Calculated properties

reaction of H3PO4 with Si(OH)F2–OSiH3 (model compound for SiO2) that cleaves the Si–O linkage in aqueous solution, no additional explicit waters, 1 M etchant, associative pathway
functional: ωB97M-V/C-PCM//B3LYP-D4
remark: this method missed its lab check
ΔG(separated reactants → product complex) at 25 °C: 43.4 kJ/mol

cleavage of the Ta–O bond by aqueous F⁻ in the TaO(OH)2-OTaO(OH)2 cluster model of Ta2O5, with 6 extra explicit water molecules and 1 M etchant, route where the new group first attaches to the metal
functional: ωB97M-V/SMD//B3LYP-D4
remark: this method missed its lab check; includes the metal's uptake of water; the metal may hold too few waters; forms with a further bridge, which can be much lower, were left out
ΔG(separated reactants → product complex) at 25 °C: -108.3 kJ/mol

the aqueous cleavage of the Sn-O bond of SnF3-OSn(OH)3 (a cluster model of SnO2) by HF2⁻, 3 further explicit waters, etchant at 1 mol/L, a path on which the metal first binds the new group
functional: ωB97M-V/C-PCM//B3LYP-D4
remark: this method missed its lab check; includes the metal's uptake of water; the metal may hold too few waters; forms with a further bridge, which can be much lower, were left out
ΔG(separated reactants → product complex) at 25 °C: -222.1 kJ/mol

the aqueous cleavage of the Si-O bond of SiF3-OGa(OH)2(H2O) (a cluster model of a silicate of Ga) by water, 3 further explicit waters, in pure water, associative path
functional: LC-ωPBE-D3(BJ)/SMD//B3LYP-D4
remark: this method missed its lab check; includes the metal's uptake of water; the metal may hold too few waters; forms with a further bridge, which can be much lower, were left out
ΔG(separated reactants → product complex) at 25 °C: 0.2 kJ/mol

cleavage of the Si–Si bond in the Si cluster model SiH(SiH3)2-SiH3 by aqueous HF2⁻, with 2 extra explicit water molecules and 1 M etchant, via an associative route
functional: DLPNO-CCSD(T)/CBS//B3LYP-D4 plus ωB97M-V/SMD solvation
remark: this method missed its lab check
ΔG(separated reactants → product complex) at 25 °C: -46.2 kJ/mol

the aqueous cleavage of the Si-O bond of SiF3-OSiH3 (a cluster model of SiO2) by HF, 4 further explicit waters, etchant at 1 mol/L, associative path
functional: ωB97M-V/C-PCM//B3LYP-D4
remark: this method missed its lab check
ΔG(separated reactants → product complex) at 25 °C: 9.6 kJ/mol

B-O bond-breaking reaction in wet etching of borosilicate glass (modeled as a B(OH)2-OSi(OH)3 cluster) by aqueous HCl, 3 more waters included explicitly, 1 mol dm⁻³ etchant with its components already associated, proceeds associatively
functional: ωB97M-V/SMD//B3LYP-D4
remark: this method missed its lab check
ΔG(separated reactants → product complex) at 25 °C: 56.5 kJ/mol

aqueous Si–N bond cleavage in Si(NHSiH3)F2-NHSiH3 (Si3N4 cluster model) by H2O with the assistance of NH3, with 3 extra explicit water molecules and 1 M etchant, via an associative route
functional: r2SCAN-D4/SMD//B3LYP-D4
remark: this method missed its lab check
ΔG(separated reactants → product complex) at 25 °C: -50.4 kJ/mol

aqueous-phase rupture of the Si–N linkage in Si(CH3)2(NH2)-NHSiH3, a cluster mimicking SiCN, by a pair of HF molecules, 3 more waters included explicitly, 1 mol dm⁻³ etchant with its components already associated, proceeds associatively
functional: PBE0-D3(BJ)/SMD//B3LYP-D4
remark: this method missed its lab check
ΔG(separated reactants → product complex) at 25 °C: -68.4 kJ/mol

cleavage of the Si–Si bond in the Si cluster model SiHF2-SiH3 by aqueous NH2O⁻, with 3 extra explicit water molecules and 1 M etchant, via an associative route
functional: PBE0-D3(BJ)/SMD//B3LYP-D4
remark: this method missed its lab check
ΔG(separated reactants → product complex) at 25 °C: -144.0 kJ/mol

reaction of HCl with InCl2(H2O)–AsH2 (model compound for InAs) that cleaves the In–As linkage in aqueous solution, 3 additional explicit water molecules, 1 M preassociated etchant, incoming ligand binds to the metal first
functional: PBE0-D3(BJ)/SMD//B3LYP-D4
remark: this method missed its lab check; includes the metal's uptake of water; the metal may hold too few waters
ΔG(separated reactants → product complex) at 25 °C: 7.8 kJ/mol

Ta–O bond cleavage in TaO(OH)2-OTaO(OH)2 (a cluster model of Ta2O5) by H2PO4⁻ in aqueous solution, with 3 extra explicit water molecules and 1 M etchant, route where the new group first attaches to the metal
functional: ωB97M-V/SMD//B3LYP-D4
remark: this method missed its lab check; includes the metal's uptake of water; the metal may hold too few waters; forms with a further bridge, which can be much lower, were left out
ΔG(separated reactants → product complex) at 25 °C: -82.4 kJ/mol

cleavage of the Si–O bond by aqueous F⁻ in the Si(OSiH3)F2-OSiH3 cluster model of SiO2, with 2 extra explicit water molecules and 1 M etchant, via an associative route
functional: r2SCAN-D4/SMD//B3LYP-D4
remark: this method missed its lab check
ΔG(separated reactants → product complex) at 25 °C: -19.9 kJ/mol

reaction of HF with Si(OH)2F–OSi(OH)3 (model compound for SiO2) that cleaves the Si–O linkage in aqueous solution, with 6 extra explicit water molecules and 1 M etchant, via an associative route
functional: ωB97M-V/SMD//B3LYP-D4
remark: this method missed its lab check
ΔG(separated reactants → product complex) at 25 °C: 12.5 kJ/mol

reaction of H3PO4 with SiF3–OSiH3 (model compound for SiO2) that cleaves the Si–O linkage in aqueous solution, with 3 extra explicit water molecules and 1 M etchant, via an associative route
functional: PBE0-D3(BJ)/SMD//B3LYP-D4
remark: this method missed its lab check
ΔG(separated reactants → product complex) at 25 °C: 23.5 kJ/mol

the aqueous cleavage of the Si-As bond of SiH2(OH)-AsH2 (a cluster model of arsenic-doped silicon) by water (helped by NH3), 3 further explicit waters, etchant at 1 mol/L, associative path
functional: r2SCAN-D4/SMD//B3LYP-D4
remark: this method missed its lab check
ΔG(separated reactants → product complex) at 25 °C: -49.9 kJ/mol

the aqueous cleavage of the Sn-O bond of Sn(OH)3-OSn(OH)3 (a cluster model of SnO2) by two HF, 3 further explicit waters, etchant at 1 mol/L, its parts already together, a path on which the metal first binds the new group
functional: ωB97M-V/C-PCM//B3LYP-D4
remark: this method missed its lab check; includes the metal's uptake of water; the metal may hold too few waters; forms with a further bridge, which can be much lower, were left out
ΔG(separated reactants → product complex) at 25 °C: -143.2 kJ/mol

the aqueous cleavage of the Si-N bond of Si(OH)3-NHSiH3 (a cluster model of silicon nitride) by HF2⁻, 4 further explicit waters, etchant at 1 mol/L, associative path
functional: ωB97M-V/SMD//B3LYP-D4
remark: this method missed its lab check
ΔG(separated reactants → product complex) at 25 °C: -35.1 kJ/mol

Y–O bond cleavage by HCl in the yttrium silicate cluster model Y(OH)2(H2O)-OSi(OH)3 in aqueous solution, 3 additional explicit water molecules, 1 M preassociated etchant, incoming ligand binds to the metal first
functional: LC-ωPBE-D3(BJ)/SMD//B3LYP-D4
remark: this method missed its lab check; includes the metal's uptake of water; the metal may hold too few waters; forms with a further bridge, which can be much lower, were left out
ΔG(separated reactants → product complex) at 25 °C: -87.5 kJ/mol

Si–O bond cleavage in Si(OSiH3)2(OH)-OH (a cluster model of SiO2) by H2PO4⁻ in aqueous solution, with 3 extra explicit water molecules and 1 M etchant, via an associative route
functional: r2SCAN-D4/SMD//B3LYP-D4
remark: this method missed its lab check
ΔG(separated reactants → product complex) at 25 °C: 0.7 kJ/mol

splitting of the silicon model compound Si(OH)3-SiH2SiH3 at the Si-Si bond by HF in water, with 3 extra explicit water molecules and 1 M etchant, via an associative route
functional: r2SCAN-D4/SMD//B3LYP-D4
remark: this method missed its lab check
ΔG(separated reactants → product complex) at 25 °C: -102.9 kJ/mol

Ti–O bond cleavage in Ti(OH)3-OTi(OH)3 (a cluster model of TiO2) by HF2⁻ in aqueous solution, no explicit water beyond the model, etchant concentration 1 mol·L⁻¹, initial binding of the new group at the metal
functional: ωB97M-V/C-PCM//B3LYP-D4
remark: this method missed its lab check; includes the metal's uptake of water; the metal may hold too few waters; with so few waters the separated reactants lie too high, so the etchant seems too reactive; forms with a further bridge, which can be much lower, were left out
ΔG(separated reactants → product complex) at 25 °C: -34.8 kJ/mol

anionic HF2⁻ etching of the In-O bond of the In(OH)2(H2O)-OSn(OH)3 cluster (model of an In, Ga, Zn or Sn oxide, e.g. IGZO or ITO) in water, with 3 extra explicit water molecules and 1 M etchant, route where the new group first attaches to the metal
functional: PBE0-D3(BJ)/SMD//B3LYP-D4
remark: this method missed its lab check; includes the metal's uptake of water; the metal may hold too few waters; forms with a further bridge, which can be much lower, were left out
ΔG(separated reactants → product complex) at 25 °C: -93.1 kJ/mol

oxidation of the Ge–H bond in the Ge cluster model GeH(GeH3)2-H by Cl2 in aqueous solution, 3 additional explicit water molecules, 1 M etchant, single-step oxidation
functional: LC-ωPBE-D3(BJ)/SMD//B3LYP-D4
remark: this method missed its lab check
ΔG(separated reactants → product complex) at 25 °C: -285.2 kJ/mol